Simulation summary

| crystal | space group | system | functional | formation energy [eV] |
|---|---|---|---|---|
| CoCuSn2 | P-3m1 | neutral Sn-on-Cu antisite, 36-atom cell, from the pure elements | r2SCAN | 0.66 |
| cubic Sn1 Ti3 | Pm-3m | neutral missing tin atom, Sn-rich limit, 32-atom supercell | PET-OMat-S (machine-learned potential) | 3.38 |